First-principles data

At the HSE06+SOC level, P_i in the a-Ti0.50Si0.50 layer of a contact to Si (site 3, coordination 1 Ti + 4 Si, sample 6) shows a dopant segregation energy referenced to the bulk of -0.02 eV and an electron SBH shift of 0.081 eV. According to HSE06+SOC, the Si/amorphous Ti0.50Si0.50 interface (sample 11) with B in place of Si at site 1 of layer 1 (neighboring atoms: 3 Ti and 3 Si) has a dopant segregation energy referenced to the bulk of -0.61 eV and an electron SBH shift of 0.03 eV. At the HSE06+SOC level, P for Si in the film (site 6, with 9 Ti as neighbours) at a contact of amorphous Ti0.62(Si,Ge)0.38 on Si0.5Ge0.5, sample 1 shows a dopant segregation energy referenced to the bulk of -1.48 eV and an electron SBH shift of -0.013 eV. According to HSE06+SOC, sample 4 of the contact of amorphous Ti0.50(Si,Ge)0.50 on Si0.5Ge0.5 with Ge replaced by Al at plane 5, site 3 (1 Ge and 3 Si neighbours) has a dopant segregation energy referenced to the bulk of -0.46 eV and an electron SBH shift of 0.780 eV. According to HSE06+SOC, the Ga-for-Ge substitution at plane 3, site 5 (2 Ge + 2 Si coordination) in wide sample 7 of the a-Ti0.50(Si,Ge)0.50-on-Si0.5Ge0.5 contact has a dopant segregation energy referenced to the bulk of -0.37 eV and an electron SBH shift of 0.224 eV. According to HSE06+SOC, sample 7 of the contact of amorphous Ti0.50(Si,Ge)0.50 on Si0.5Ge0.5 with Ge replaced by As at plane 1, site 2 (2 Ge and 2 Si neighbours) has a dopant segregation energy referenced to the bulk of -0.7 eV and an electron SBH shift of -0.486 eV. According to HSE06+SOC, the Si/amorphous Ti0.50Si0.50 interface (sample 6) with Ga in place of Si at site 1 of layer 1 (neighboring atoms: 2 Ti and 4 Si) has a dopant segregation energy referenced to the bulk of -1.02 eV and an electron SBH shift of 0.165 eV.